Calculated properties

La$_{2}$MgO$_{4}$ (Cmce) was studied in r2SCAN, where its average volume per atom equals 14 Å³/atom.
GaCr (Fd-3m) was studied in r2SCAN+rVV10, where its magnetization M equals 0.0 Bohr magnetons per atom.